First-principles data

At the GGA-PBEsol level, the band of the antisymmetric W-F stretch of F bonded to W (mixed with the motion of the slab's own bonds; the higher in wavenumber of 2 such; 2 modes per cell) at the reacting site after the step O-SiMe3* + WF6 → O-WF5* + SiMe3F (earlier: SiMe3(NMe2) binds at O-H and loses NMe2 as HNMe2) on α-cristobalite SiO$_{2}$(101) with a single-silanol density of 4.9 nm⁻² (cell area 1.6 nm²) (remark: not checked against measurements; the product may have lower forms; less sure, as it couples to atoms that were held) shows an infrared intensity (per cell, field normal to the surface) of 38 km/mol.
At the GGA-PBEsol level, the band of the symmetric As-H stretch of AsH2 bonded to Si (one mode per cell) at the reacting site after the step AsH3(g) → AsH2* + H* (at an adatom and the nearest rest atom (bare Si and bare Si)) on clean Si(111)-(2×2) adatom surface (cell area 1.5 nm²) (remark: not checked against measurements; the product may have lower forms) shows an infrared intensity (per cell, field normal to the surface) of 1.1 km/mol.
According to rev-vdW-DF2, the band of the up-and-down vibration of H bonded to three Mo (mixed with the in-plane vibration of H bonded to three Mo; one mode per cell) at the reacting site after the step H2S → SH* + H* (H2S dissociates at a bond to H) on Mo(110), with half a layer of O in threefold hollows (2×1) (1.1 nm² cell) (remark: not checked against measurements; the product may have lower forms) has an infrared intensity (per cell, field normal to the surface) of 0.4 km/mol.
According to GGA-PBEsol, the band of the bend of NH bonded to two Si (one mode per cell) at the reacting site after the step N-H* + N-HfCl3* → (N)2HfCl2* + HCl (earlier: HfCl4 binds at N-H and loses Cl as HCl) on β-Si$_{3}$N$_{4}$(0001) covered with NH$_{2}$ (6.0 nm⁻²) and NH (6.0 nm⁻²) (cell area 1.5 nm²) (remark: not checked against measurements; another conformer than in r2SCAN+rVV10; the product may have lower forms) has an infrared intensity (per cell, field normal to the surface) of 6.3 km/mol.